According to r2SCAN meta-GGA, a Nb-on-Cr substitution (site 1 of 2) in SrCr₄Se₈ (R3̄m) (1 out of 8) has a N(E) within ~0.4 eV of EF of 0.280 states/eV per atom, a spin polarisation in the vicinity of the Fermi level of 66.68 %, a M_tot per cell of 19.51 μ_B and a largest on-site spin moment of 3.015 μ_B.

According to r2SCAN+SOC, a Sc-on-Hf substitution (site 1 of 2) in Hf₂TiNbSi₈ (Pm) (1 out of 4) has a N(E) within ~0.4 eV of EF of 0.299 states/eV per atom.

At the DFT (PBEsol) level, Ba₂AuN₂ (P1̄) shows a N(E) within ~0.4 eV of EF of 0.514 states/eV per atom.

At the DFT (PBEsol) level, V3Rh (Pm-3n) shows a N(E) within ~0.4 eV of EF of 0.961 states/eV per atom.

According to TM, an Al-on-Ti substitution in ordered Zr₀.₅Ti₀.₅Se₂ (P2/m) (1 out of 4) has a N(E) within ~0.4 eV of EF of 0.221 states/eV per atom.

According to r2SCAN+SOC, neutral N at an interstitial site in Mg₃Pt₁₂Ag (P4/mmm) (32-atom host supercell) has a N(E) within ~0.4 eV of EF of 0.689 states/eV per atom.

According to HSE12s, neutral H at an interstitial site in Nb₂Pt₉Au (P4/mmm) (24-atom host supercell) has a N(E) within ~0.4 eV of EF of 0.239 states/eV per atom.

At the BEEF-vdW level, Bi substituting for Te (site 1 of 3) in a sheet of V2Te3 (8.33% Bi) shows a N(E) within ~0.4 eV of EF of 0.613 states/eV per atom.

At the DFT-LDA level, Ba₂Ti₂O₅ (P4/mmm) shows a N(E) within ~0.4 eV of EF of 0.380 states/eV per atom.

According to r2SCAN meta-GGA, Ta₁₀Nb (C2/m) has a N(E) within ~0.4 eV of EF of 1.276 states/eV per atom.

According to vdW-DF, a neutral Pd vacancy (13-fold site) in Hf3TiPd2 (P4mm) (24-atom cell) has a N(E) within ~0.4 eV of EF of 0.800 states/eV per atom.

At the r2SCAN meta-GGA level, a neutral Pt vacancy in MoPtNi4 (F-43m) (24-atom cell) shows a N(E) within ~0.4 eV of EF of 0.989 states/eV per atom.

At the DFT (PBEsol) level, an Ag-on-In substitution (9-fold site) in Sr₂In₃ (C2/m) (1 out of 18) shows a N(E) within ~0.4 eV of EF of 0.742 states/eV per atom.

According to OFR2, MgZrPdZn (F4̄3m) has a N(E) within ~0.4 eV of EF of 0.499 states/eV per atom.

At the DFT (PBEsol) level, La2CoSi (R3m) shows a N(E) within ~0.4 eV of EF of 1.201 states/eV per atom.

According to r2SCAN meta-GGA, a neutral Al vacancy in Sc5Ag4Al (P4/mmm) (40-atom cell) has a N(E) within ~0.4 eV of EF of 0.828 states/eV per atom.